Calculated properties

Within r2SCAN+rVV10, Ni2ScTe3 in P2_1/m is found to have a mean atoms-in-molecules (AIM) basin volume for Ni of 14.1 Å³, a mean atoms-in-molecules (AIM) basin volume for Sc of 11.3 Å³ and a mean atoms-in-molecules (AIM) basin volume for Te of 34.6 Å³. Within r²SCAN, ordered Mg2.5Zn0.5Rh2 in P4/mmm is found to have a mean atoms-in-molecules (AIM) basin volume for Mg of 5.3 Å³, a mean atoms-in-molecules (AIM) basin volume for Rh of 25.3 Å³ and a mean atoms-in-molecules (AIM) basin volume for Zn of 23.7 Å³. Within r²SCAN, Mg4Pd5Au in P4/mmm is found to have a mean atoms-in-molecules (AIM) basin volume for Mg of 5.5 Å³, a mean atoms-in-molecules (AIM) basin volume for Pd of 23.4 Å³ and a mean atoms-in-molecules (AIM) basin volume for Au of 18.7 Å³. Within r²SCAN, TiTaNbRh in P4mm is found to have a mean atoms-in-molecules (AIM) basin volume for Ti of 11.0 Å³, a mean atoms-in-molecules (AIM) basin volume for Ta of 16.3 Å³, a mean atoms-in-molecules (AIM) basin volume for Nb of 18.1 Å³ and a mean atoms-in-molecules (AIM) basin volume for Rh of 20.4 Å³.